At the HSE level, Cs2ReI2Br4 (I4/mmm) shows a computed E_gap of 2.67 eV.
At the r²SCAN level, UMnNa2N4 (#10) shows a cell volume per atom of 12.4 Å³/atom.